compound; symmetry; system; functional; result; expt.
Mg2Zn3Ga; P6_3/mmc; -; r²SCAN; "logarithmic average phonon frequency ω_log in r2SCAN 13.8 meV; r2SCAN London penetration depth λL in the clean limit 40 nm; clean-limit coherence length (r2SCAN) 4958 nm; λep⟨(ħω)²⟩ with the r²SCAN functional 118 meV²"; -
Ge4Si5O18; C2/c; -; r²SCAN; "shear modulus 30 GPa; Young modulus 66 GPa"; -
columbite NiNb2O6; -; -; derived from displacements and Berry phases for the dielectric response (r2SCAN+U); lowest IR-active phonon frequency 129 cm⁻¹; -
Ti2WRe5; R-3m; -; r2SCAN, with independent particles; "film k at 365 nm 3.32; thin-film refractive index (n) at λ = 365 nm 3.77"; -
PbSn7O16; Fmmm; -; r2SCAN+rVV10; "shear modulus 91 GPa; Young modulus 237 GPa"; -
B3N2; I-43d; -; HSE; "computed direct gap Eg^dir 2.75 eV; calculated density 2.31 g cm⁻³; energy relative to the most stable decomposition products 600 meV per atom"; -
Ge4MoO11; P-1; -; r²SCAN; bulk modulus 197 GPa; -
Zr2Ru6B; Fm-3m; -; GGA-PBEsol; "shear modulus 108 GPa; Young modulus 284 GPa"; -
CuAuSiTe3; P2_1; -; r²SCAN; computed band gap 0.42 eV; -
ZnAs2; C2/c; -; HSE; computed direct gap Eg^dir 0.42 eV; ZnAs2 (P21/c): band gap = 0.9 eV (298 K)
LuHfB4(10-12) surface; P6/mmm; -; r²SCAN; surface energy per unit area 2.69 J/m^2; -
HgBe4TeSe3; P3m1; temperature: 300; Boltzmann equation in the hybrid HSE06; "orientationally averaged κph at T = 300 K from the BTE with HSE06 force constants 14.70 W/m-K; lattice thermal conductivity along the least conductive direction at 300 K (BTE, HSE06) 3.72 W/m-K; κL anisotropy (max/min) at 300 K from the HSE06 phonon BTE 5.42; phonon ⟨Γ/ω⟩ at 300 K (HSE06, BTE) 0.60 %; relative coherence contribution to the lattice thermal conductivity at 300 K (BTE, HSE06) 0.42 %"; -
Ti8O13; R-3; -; r2SCAN+U; magnetic moment 0.00 μ_B/atom; -
RaPtH3; C2/c; -; DD-r2SCANH with spin-orbit coupling; smallest vertical gap relative to the band gap Eg, both from DD-r2SCANH 0.66 eV; -
InGe2Te4; R-3m; -; rVV10; "calculated density 6.02 g cm⁻³; energy relative to the most stable decomposition products 31 meV per atom; N(EF) 0.49 per eV per atom"; -
MoGeAs; C2/m; -; HSE; "calculated density 8.15 g cm⁻³; energy relative to the most stable decomposition products 29 meV per atom"; -